| Crystal | System | Method | Quadrupole coupling eQVzz/h of ⁹¹Zr [MHz] | Net spin on the atom (in its Voronoi cell) [electrons] |
|---|---|---|---|---|
| baddeleyite (ZrO₂) | N_O–La_Zr complex, charge +1, spin 1/2, on the O site with 3 Zr at a mean 2.09 Å, about C1 symmetry, nucleus: Zr with 7 O at 2.06 to 2.33 Å, 3.22 Å from the atom with the most spin | PBEsol on HSE06 geometries | -49.9 | 0.009 |